face-centered cubic W by GFN1-xTB (tight binding) (remark: doubtful: the cell is unstable against strain in DFT) → G_H 35.39 GPa, Young's modulus (Voigt–Reuss–Hill average) 102.0 GPa, C11 295.8 GPa, C12 282.1 GPa, C44 87.94 GPa; vs experiment: W (Im-3m): shear modulus 157 GPa (polycrystal, 298 K, typical value, isotropic); W (bcc, Im-3m): Young's modulus 411 GPa
Co2GeSi in Pmn21 by PET-OMat-S (machine-learned potential) → volume 12.5 Å³/atom
Sr2ScNbO6 in Amm2 by MACE-MPA-0 (machine-learned potential) (remark: without LO-TO splitting) → highest optical phonon frequency at Γ 764 cm⁻¹
Fe2Co3Pd3 in Pmmm by EAM (force field) → volume 12.8 Å³/atom